First-principles data

[r2SCAN+rVV10] Al-for-Si substitution at the commensurate interface of tetragonal MoSi2(110) with two-layer graphene, most stable site, one solute atom per 0.71 nm², matched at 4:13 surface cells, rotated by 13.9°, graphene strained by 2.1% and 1.8% (remark: an idealized interface, with no sites tried inside the graphene): shortest Al-Si distance from the solute = 2.55 Å, shortest Al-Mo distance from the solute = 2.67 Å, shortest Al-C distance from the solute = 3.29 Å, Bader charge of the Al solute = 1.81 e, Voronoi volume of the Al solute = 16.7 Å³